crystal	space group	functional	result
In2GaAl2P5	#160	GFN1-xTB (tight binding)	atomic volume 23.5 Å^3/atom
CoIn2	#139	SevenNet-0 (machine-learned potential)	formation enthalpy 0.12 eV/atom